At the r2SCAN+SOC level, electrons as charge carriers in In₂Te₅ in I4/m (remark: The undoped crystal's own electrons and holes change the coefficient by 10 μV/K or more up to 10¹⁸ per cm³ at 900 K, and the second set's often at heavier doping and lower temperature too. Those values hang on the gap, and on giving electrons and holes the same relaxation time. r2SCAN usually makes a gap too narrow. HSE06 gives these bands a gap of 1.45 eV) shows a thermoelectric power (TEP) at 900 K with doping of 1e+18 per cubic centimetre of -651 uV/K, a thermoelectric power (TEP) at 900 K with doping of 1e+19 per cubic centimetre of -477 uV/K, a thermoelectric power (TEP) at 900 K with doping of 1e+20 per cubic centimetre of -284 uV/K and a thermoelectric power (TEP) at 900 K with doping of 1e+21 per cubic centimetre of -115 uV/K.

According to r2SCAN+rVV10, Na6MnTe4 in P63mc (at 300 K) has a cubic anharmonic force as a percentage of the harmonic force at classical thermal displacements of 28, a four-phonon percentage of the total scattering rate of heat-carrying phonons of 18 and an off-diagonal contribution to lattice thermal conductivity in percent of 25.